1. trigonal BaCrAsO<sub>6</sub> (P312): r²SCAN+U electron effective mass in the ab plane 16 m_e, electron effective mass m<sub>e</sub>* along the c direction 15 m_e
2. monoclinic K<sub>3</sub>Cr(PO<sub>4</sub>)<sub>2</sub> (C2/m): r²SCAN+U electron effective mass along the b axis 39 m_e